At the DFT-r2SCAN level, Zn hopping between interstitial positions in Ti2CN (I4_1/amd, No. 141) (alloy with ordered site occupancies) shows a QB(Zn, TS) from Bader charge analysis of 0.60 e, a Zn magnetic moment at the saddle point of 0 μ_B, a defect relaxation volume in the saddle-point configuration of 20.4 Å3, a minimum Zn-N distance at the transition state of 1.79 angstrom, a minimum Zn-C distance at the transition state of 1.83 angstrom and a minimum Zn-Ti distance at the transition state of 2.10 angstrom.
At the optB88-vdW//rev-vdW-DF2 level, the surface reaction SiH2OCH(CH3)2_ads → SiHOCH(CH3)2_ads + H_ads on Ti5Si3(0001), Si/Ti termination (remark: not checked against measurements; the program warned about an electronic state) shows a reaction energy E_rxn, non-interacting separate adsorbates of -0.72 eV.
At the optB88-vdW//rev-vdW-DF2 level, SiH4* dissociation into SiH3* + H* on the Ru(10-15) surface at an acac coverage of 1.8 nm⁻² (1.69 nm² cell, acac: acetylacetonate) (remark: not checked against measurements; an adsorbed state may be short-lived; it may split as it lands) shows a reaction energy E_rxn, non-interacting separate adsorbates of -0.28 eV.
At the r2SCAN on rescaled RPBE geometries level, a P interstitial defect (P_{i}) in Ni (Fm-3m, No. 225) (FM, p(PH3) = p(H2) = 1 bar, compound formation neglected) (remark: not checked against measurements; this functional tends to overestimate metals' moments) shows a base-10 logarithm of the solid solubility of phosphorus at 100 °C in atoms per matrix atom of -23.2, a base-10 logarithm of the solid solubility of phosphorus at 400 °C in atoms per matrix atom of -12.7 and a base-10 logarithm of the solid solubility of phosphorus at 800 °C in atoms per matrix atom of -7.6.
At the LAK on r2SCAN geometries level, anatase TiO2 (I41/amd) with Ta on 3.12% of the Ti sites (9.1×10²⁰ cm⁻³) (periodic array of neutral dopants, at the undoped r2SCAN lattice, no spin-orbit coupling) (remark: not checked against measurements) shows a number of free electrons per dopant atom of 1.
According to HSE06 on r2SCAN geometries, a Zn atom (bonded to 5 O; 2.81 Å from the defect) at interstitial H (charge +1; as a hydroxyl; nearest metals In at 2.7 Å, In at 2.8 Å, Zn at 2.8 Å, Zn at 2.8 Å and Ga at 3.1 Å) in amorphous In-Ga-Zn oxide (In:Ga:Zn = 2:1:3) (remark: such values missed their lab check; a learned potential made the glass; includes a lasting rearrangement of the glass) has a QCC C_Q for Zn-67 of -24.9 MHz.
At the r2SCAN with HSE06 band edges level, a Cd substitutional on Ga (Cd_{Ga}) in zinc-blende GaP (at the chemical-potential limit giving the lowest formation energy, Δμ(Cd) = -0.07 eV, Δμ(Ga) = -0.78 eV (elemental references)) (remark: not checked against measurements) shows a ΔEf(q = 0) with the Fermi energy at the VBM of 1.28 eV, a ΔEf(q = -1) with the Fermi energy at the VBM of 1.46 eV and a formation energy with the Fermi level at midgap of 0.33 eV.
According to r2SCAN+rVV10 on r2SCAN geometries, interstitial Au in amorphous InGaZnO4 (charge q = +1, average of all cells) (remark: not checked against measurements; a learned potential made the glass) has a barrier to diffuse 10 Å from its lowest-energy site of 2.52 eV.
At the r2SCAN ΔSCF on r2SCAN+rVV10 geometries level, an O atom (in C4H13N2OZr; bonded to H and Zr) of the adsorbed product of the step O-Zr(NMe2)3* + H2O → O-Zr(NMe2)2(OH)* + HNMe2 (earlier: Zr(NMe2)4 binds at O-H and loses NMe2 as HNMe2) on hydroxyl-covered monoclinic HfO2(-111) with OH densities of 2.3 nm⁻² (terminal) and 2.3 nm⁻² (bridging) (coverage 0.76 × 10¹⁴ cm⁻²) (remark: its lab check passed, but had no case like this; the product may have lower forms) shows an EB(O 1s) (adsorbate-free surface E_vac = 0, calibrated to one experimental line) of 536.63 eV, an O 1s chemical shift referenced to the substrate's own O 1s line of 1.43 eV, an O 1s initial-state shift vs. the substrate line of 0.17 eV and a final-state component of the O 1s CLS (referenced to the substrate line) of 1.26 eV.
According to optB88-vdW on rev-vdW-DF2 geometries, an ordered monolayer of the carboxylic acid C9H18O2 (R-COOH → RCOO* + H*, R = octyl, H* on a surface anion) on bare Ga2O3(010) in its β phase (remark: this kind of calculation missed its lab check) has a most favourable monolayer density in terms of energy per molecule (of 1.46, 2.91 and 4.37) of 1.46 molecules/nm².
According to r2SCAN + SOC + Boltzmann transport, L12 ScIr3 (Pm-3m) (remark: the same calculation in r2SCAN missed its lab check) has an electron-phonon resistivity ρe-ph at T = 295 K of 28.0 μΩ-cm and an electron-phonon resistivity ρe-ph at T = 373 K of 35.2 μΩ-cm.
According to DFT-r2SCAN, a Ga atom (bonded to 4 O and 1 H; to 5 O without the defect; 1.77 Å from the defect) at an O vacancy holding two H (charge 0; as two H on metals; the missing O was bonded to 1 In, 1 Ga and 1 Zn; nearest metals Zn at 2.1 Å, Ga at 2.2 Å, In at 2.6 Å, Ga at 2.8 Å and Zn at 3.1 Å) in amorphous In-Ga-Zn-O (In:Ga:Zn = 1:4:1) (remark: not checked against measurements; a learned potential made the glass; with the core hole its sign may differ) has an initial-state Ga 1s core-level shift (CLS) from the mean Ga binding energy in the defect-free film of 0.21 eV and a Ga 1s binding energy shift in the initial-state approximation, relative to the same atom without the defect of 0.27 eV.
According to r2SCAN+rVV10, the band of the Si-N stretch of NH2 bonded to Si (one mode per cell) at the reacting site after the step N-H* + SiMe3Cl → N-SiMe2Cl* + CH4 on (0001) surface of β-Si3N4 bearing 6.0 NH2 and 6.0 NH per square nanometer (cell area 1.5 nm²) (remark: such values missed their lab check in r2SCAN+rVV10; the product may have lower forms) has a ν̃_harm of 849 1/cm and a vibrational wavenumber in the harmonic approximation with hydrogen exchanged for deuterium of 807 1/cm.
According to binary-encounter-Bethe (BEB) theory on G0W0 levels//ωB97X-D3(BJ), gaseous Si(O)Me (name: methyloxosilicon) (remark: not checked against measurements) has a total electron-impact ionization cross section at 10 eV of 0.0667 Å², a total electron-impact ionization cross section at 12 eV of 0.319 Å², a total electron-impact ionization cross section at 15 eV of 1.14 Å², a total electron-impact ionization cross section at 20 eV of 2.98 Å², a total electron-impact ionization cross section at 30 eV of 5.52 Å² and a total electron-impact ionization cross section at 50 eV of 7.59 Å².
At the DFT-HSE06 level, a Gd substitutional on Ga (Gd_{Ga}) in ordered Ga0.875Al0.125As (F-43m, No. 216) (ordered alloy, 24g site, 4 As nearest neighbours at a mean 2.46 Å, elemental reservoirs) (remark: the guest's 4f shell is frozen; not checked against measurements) shows a formation energy with the Fermi level at midgap of -0.15 eV, a preferred defect charge q with the electron chemical potential at mid-gap of 0.00 e and a ΔEf(q = 0) with the Fermi energy at the VBM of -0.15 eV.
According to rev-vdW-DF2//r2SCAN+rVV10, the reaction AlMe3 → AlMe2* + Me* (dissociative adsorption) on bare, siloxane-bridged (0001) surface of α-quartz SiO2 (1.44 nm² supercell) (remark: r2SCAN+rVV10 missed its lab check on barriers; may be largely strain) has a reaction barrier with respect to the adsorbed initial state of 2.02 eV, an E(TS) − E(separated reactants) of 1.52 eV and a maximum cumulative rise in energy from any state to a later one on the reaction profile, net of any dips of 2.02 eV.